Calculated properties

lime (CaO) by CAM-B3LYP → theoretical minimum direct band gap 9.013 eV; vs observed: smallest direct gap = 6.88 eV (NaCl structure, 2 K, at X)